## trigonal In2Au2Sn (space group P-3m1)
rev-vdW-DF2 results
remark: doubtful: it includes the strain energy of another functional's geometry
E_form: -0.11 eV/atom

## monoclinic ZrBrClI2 (space group C2)
LDA results
remark: doubtful: it includes the strain energy of another functional's geometry
E_form: -1.58 eV/atom

## BaPdZnSb2 (space group P4/nmm)
OFR2 results
remark: doubtful: it includes the strain energy of another functional's geometry
E_form: -0.73 eV/atom

## Zr3Ti3GaBiSb (space group P-6)
rSCAN results
E_form: -0.61 eV/atom